Computed values

MoOBr adsorbed on Si-terminated tetragonal MoSi2(112) precovered with 12.1 O per nm², 1.24 nm² cell | rev-vdW-DF2 (remark: the surface itself rearranges; the layer rearranges into a higher form than its reference, and a lower one may exist; the layer has a lower arrangement that the search missed; may include a further rebuilding of the surface) | shortest Mo–Si bond length between adsorbate and surface: 2.46 angstrom | shortest bond from adsorbate Mo to surface Mo: 3.33 angstrom | shortest O–Si bond length between adsorbate and surface: 1.67 angstrom | adsorbate Mo–Br bond length: 2.45 angstrom | adsorbate Mo–O bond length: 1.91 angstrom